First-principles data

## Ta2NbC3 (C2/m)
DFT-r2SCAN results
formation energy: -0.73 eV/atom

## Fe2CoPt2Mn2Ni (C2/m)
DFT-r2SCAN results
remark: doubtful: it includes the strain energy of another functional's geometry
formation energy: -0.17 eV/atom

## C14 HfAl2 (P6_3/mmc)
MACE-MPA-0 (machine-learned potential) results
formation energy: -0.45 eV/atom

## NaLiTa2O6 (R3)
revPBE results
remark: doubtful: it includes the strain energy of another functional's geometry
formation energy: -2.59 eV/atom